MnIr2Ge (Fm-3m, no. 225) by LDA (VWN) -> near-Fermi-level density of states (DOS, window half-width ≈ 0.2 eV) 0.780 states/eV per atom, average Fermi velocity 2.829 10⁵ m/s, spin polarization near the Fermi level -11.13 %, largest on-site spin moment 3.574 μB
CoPtNi2Si4 (I4mm, no. 107), +2.4% biaxial strain parallel to (001) by r2SCAN+rVV10+SOC -> mean atomic volume 12 Å³/atom